First-principles data

[GLLB-SC] Mo₂SeS₃, nanosheet: mean electron mass = 0.48 electron masses